formula; case; functional; remark; core-level Ru 3d5/2 binding-energy shift (relative to Ru bonded to 8 C in gaseous RuCpEt(CO)2) [eV]
(-111)-oriented monoclinic HfO2 after surface hydroxylation (2.3 × 10¹⁴ terminal and 2.3 × 10¹⁴ bridging OH groups/cm²); Ru atom (bonded to 8 C) of intact adsorbed RuCpEt(CO)2, coverage 0.76 per nm²; HSE06 ΔSCF on r2SCAN+rVV10 geometries; "not checked against measurements; less sure for a transition metal in a compound"; 0.02